Q: What does PBEsol give for RhNi intermetallic (P4/mmm)?
A: The basal-plane ρ$_{e}$-ph at 300 K is 6.809 μΩ·cm, the ρ$_{ph}$(300 K) along c is 7.186 μΩ·cm, the electron-phonon coupling parameter is 0.312 and the electron mean free path at 300 K is 6.646 nm.
When Ni0.5Rh0.5 (alloy, Fm-3m) is measured, the resistivity is 40.9 μΩ cm.

Q: What does r2SCAN+D3(BJ) give for Ti3Si4C7 (R3m)?
A: The hole effective mass m$_{h}$* harmonically averaged over directions is 0.755 m_e.

Q: What does rVV10 give for Sb2O3 (P21/c) (-3.6% biaxial strain in the (010) plane)?
A: The first-shell O bond distance (max.) is 2.449 angstrom and the (010) out-of-plane strain is 5.899 %.

Q: What does r2SCAN+rVV10 give for silver indium zirconium selenide (AgInZrSe$_{3}$) (P2$_{1}$/m)?
A: The E$_{form}$ is -0.90 eV per atom.

Task: estimate the r2SCAN result for titanium nitride (Ti$_{3}$N) (Cmmm).
Answer: mass density 4.778 g/cm³, avg. NN distance r$_{NN}$ 2.061 angstrom, a 4.357 angstrom, b-axis lattice constant 8.476 angstrom, c-axis length 2.967 angstrom and mean distance d$_{avg}$ of the 6 nearest atoms from the N site 2.074 angstrom

Q: What does PBEsol give for AlSiCN (P3m1) (-1.5% (11$\bar{2}$0) biaxial strain)?
A: The average volume per atom is 10.2 Å3/atom.

Task: estimate the r2SCAN result for scandium gallium silicide (Sc$_{2}$GaSi$_{2}$) (P4/mbm).
Answer: mass density 4.141 g/cm³, avg. NN distance r$_{NN}$ 2.538 angstrom, a 6.582 angstrom, c-axis length 3.994 angstrom and mean distance d$_{avg}$ of the 15 nearest atoms from the Sc site 3.091 angstrom

Q: What does DD-r2SCANH give for BaTiN2 (I-42d, no. 122) (at 10 GPa)?
A: The calculated electronic band gap is 3.02 eV.